When Al$_{2}$Hf (space group I4$_{1}$/amd) is calculated with DFT-r2SCAN, the ε″ (interband, 3 eV) is 17 and the ε″ (interband, 5 eV) is 10.